Computed values

According to DFT-r2SCAN, MgCdTe2 (space group I-42d) has a ΔHf of -0.81 eV/atom.
At the r²SCAN+rVV10 level, tetragonal PdCo3Fe2 (space group P4mm) shows a ΔHf of -0.05 eV/atom.
At the PET-MAD-S 1.6 (machine-learned potential) level, monoclinic GaInSb2 (space group P2/m) (remark: doubtful) shows a ΔHf of 0.08 eV/atom.
According to DFT-r2SCAN, orthorhombic AgZn5Au2La4 (space group Fmm2) has a ΔHf of -0.54 eV/atom.
According to optB86b-vdW, tetragonal SnAu2MgSr (space group I-4m2) has a ΔHf of -0.64 eV/atom.
At the DFT-HSE06 level, ZrVNbN3 (space group P3m1) shows a ΔHf of -1.24 eV/atom.
According to WC, In2Ge2S7 (space group C2/m) (remark: doubtful: it includes the strain energy of another functional's geometry) has a ΔHf of -0.24 eV/atom.
At the DFT (LDA) level, trigonal IrPbKH6 (space group P3m1) (remark: doubtful: it includes the strain energy of another functional's geometry) shows a ΔHf of -0.26 eV/atom.